Relaxed structures from a DFT study of Se on S's site at the intrinsic stacking fault on (111) in ZnS (F-43m)

They can include metastable forms and reference structures, such as a clean host or a free molecule. Learned potentials proposed many of the starting structures, and made any amorphous part.

A guest at one site (S95SeZn96), relaxed in r2SCAN:
192
Lattice="11.4345 -6.6017 0 0 13.2034 0 0 0 24.9151" pbc="T T T"
Zn 3.883 -0.041 0.02
Zn 1.906 3.384 0.02
Zn 11.363 6.561 0.02
S 5.722 -3.302 2.327
S 9.53 -3.301 2.325
S 3.824 -0.007 2.347
S 7.626 -0.002 2.327
S 1.906 3.316 2.347
S 5.716 3.301 2.325
S 9.525 3.3 2.327
S 0.001 6.607 2.327
S 3.811 6.607 2.327
S 7.62 6.599 2.327
S 11.422 6.595 2.347
S 1.906 9.904 2.325
Zn 7.625 -4.404 3.104
Zn 1.906 -1.101 3.105
Zn 5.728 -1.106 3.118
Zn 9.533 -1.1 3.104
Zn -0.001 2.202 3.105
Zn 3.813 2.202 3.105
Zn 7.621 2.198 3.104
Zn 11.433 2.205 3.104
Zn 1.906 5.515 3.118
Zn 5.714 5.502 3.104
Zn 9.518 5.496 3.118
Zn 3.813 8.806 3.104
S 7.624 -4.402 5.438
S 1.906 -1.1 5.44
S 5.722 -1.102 5.448
S 9.531 -1.1 5.438
S 0 2.201 5.44
S 3.812 2.201 5.44
S 7.622 2.2 5.438
S 1.906 5.507 5.448
S 5.716 5.501 5.438
S 9.524 5.499 5.448
S 0 8.805 5.438
S 3.812 8.805 5.438
Zn 9.529 -5.501 6.217
Zn 3.812 -2.199 6.217
Zn 7.628 -2.203 6.219
Zn 1.906 1.101 6.216
Zn 5.717 1.101 6.217
Zn 9.529 1.101 6.214
Zn 0.001 4.402 6.217
Zn 3.811 4.402 6.217
Zn 7.618 4.399 6.219
Zn 1.906 7.708 6.219
Zn 5.717 7.703 6.214
Zn 0 11.004 6.217
S 1.906 1.101 8.55
S 9.529 1.101 8.548
S 5.717 7.703 8.548
S 9.529 -5.501 8.55
S 3.812 -2.2 8.55
S 7.625 -2.201 8.551
S 5.717 1.101 8.55
S 0 4.402 8.55
S 3.812 4.402 8.55
S 7.622 4.401 8.552
S 1.906 7.704 8.552
S 0 11.003 8.551
Zn 5.718 -3.301 9.33
Zn 9.53 -3.301 9.333
Zn 0 0.001 9.331
Zn 3.812 0.001 9.331
Zn 7.624 0.001 9.33
Zn 1.906 3.301 9.331
Zn 5.716 3.301 9.333
Zn 9.529 3.301 9.33
Zn 0 6.603 9.33
Zn 3.812 6.603 9.33
Zn 7.623 6.602 9.33
Zn 1.906 9.904 9.333
S 5.717 -3.301 11.667
S 9.529 -3.3 11.669
S 0 0.001 11.668
S 3.812 0.001 11.668
S 7.624 0.001 11.667
S 1.906 3.302 11.668
S 5.718 3.302 11.669
S 9.529 3.301 11.667
S 0 6.603 11.667
S 3.812 6.602 11.667
S 7.623 6.603 11.667
S 1.906 9.903 11.669
Zn 7.622 -2.199 12.45
Zn 7.624 4.402 12.45
Zn 1.906 7.701 12.45
Zn 9.529 -5.501 12.45
Zn 3.812 -2.2 12.45
Zn 1.906 1.101 12.451
Zn 5.718 1.101 12.45
Zn 9.529 1.101 12.452
Zn 0 4.402 12.45
Zn 3.812 4.402 12.45
Zn 5.717 7.703 12.452
Zn 0 11.003 12.45
S 9.528 -5.5 14.787
S 3.812 -2.201 14.787
S 7.62 -2.198 14.786
S 1.906 1.101 14.787
S 5.718 1.101 14.787
S 9.529 1.101 14.789
S 0 4.402 14.787
S 3.812 4.402 14.787
S 7.626 4.403 14.786
S 1.906 7.699 14.786
S 5.717 7.703 14.789
S 0 11.003 14.787
Zn 5.717 -3.3 15.567
Zn 9.526 -3.299 15.56
Zn 0 0 15.563
Zn 3.812 0 15.563
Zn 7.623 0.001 15.567
Zn 1.906 3.302 15.563
Zn 5.72 3.303 15.56
Zn 9.53 3.302 15.567
Zn 0 6.602 15.567
Zn 3.812 6.602 15.567
Zn 7.624 6.603 15.567
Zn 1.906 9.9 15.56
S 5.716 -3.3 17.9
S 9.522 -3.296 17.892
S 0 0 17.896
S 3.812 0 17.896
S 7.622 0.002 17.9
S 1.906 3.302 17.896
S 5.724 3.305 17.892
S 9.531 3.302 17.9
S 0 6.601 17.9
S 3.812 6.601 17.9
S 7.624 6.604 17.9
S 1.906 9.895 17.892
Zn 7.622 -4.399 18.677
Zn 11.427 -4.396 18.661
Zn 5.716 -1.099 18.677
Zn 9.527 -1.099 18.677
Zn 3.82 2.206 18.661
Zn 7.625 2.202 18.677
Zn 1.906 5.501 18.677
Zn 5.719 5.503 18.677
Zn 9.53 5.503 18.677
Zn 0 8.801 18.677
Zn 3.811 8.801 18.677
Zn 1.906 12.095 18.661
S 7.622 -4.4 21.011
S 11.421 -4.393 20.992
S 5.718 -1.1 21.012
S 9.528 -1.099 21.011
S 3.826 2.209 20.991
S 7.624 2.202 21.011
S 1.906 5.502 21.012
S 5.719 5.502 21.011
S 9.529 5.502 21.012
S 0.001 8.801 21.011
S 3.811 8.801 21.011
S 1.906 12.088 20.991
Zn 1.906 1.101 21.702
Zn 9.528 -5.502 21.79
Zn 3.813 -2.2 21.79
Zn 7.623 -2.2 21.791
Zn 5.719 1.1 21.79
Zn 9.529 1.101 21.788
Zn 0.001 4.403 21.79
Zn 3.811 4.404 21.79
Zn 7.623 4.402 21.791
Zn 11.433 4.401 21.79
Zn 1.906 7.703 21.791
Zn 5.717 7.703 21.788
S 7.627 -2.202 24.126
S 11.423 -2.179 24.126
Se 1.906 1.101 24.126
S 5.741 1.101 24.126
S 9.529 1.101 24.123
S 3.824 4.422 24.125
S 7.62 4.4 24.126
S 11.423 4.381 24.126
S 1.906 7.706 24.126
S 5.717 7.703 24.123
S 9.505 7.703 24.126
S 3.824 10.983 24.125
Zn 9.531 -3.302 24.907
Zn 7.637 -0.005 24.907
Zn 11.432 0.015 24.907
Zn 5.715 3.3 24.907
Zn 9.517 3.292 24.907
Zn 3.814 6.617 24.907
Zn 7.61 6.597 24.907
Zn 1.906 9.906 24.907
Zn 5.729 9.894 24.907
